Computed values

- oxygen interstitial near the heterointerface of an amorphous Al2O3 film on amorphous SiO2, 2.7 Å from interface 1 in a-Al2O3, coordinated by 1 Al and 1 Si in the 0 charge state and by 3 Al in the -2 charge state: DFT-HSE06 (remark: one site in one model; shallow levels aren't counted; includes a wider rearrangement of the stack; the defect moves or rebonds away from this site) stable charge state at the VBM of amorphous Al2O3 0.00 e, stable charge state at the CBM of amorphous Al2O3 -2 e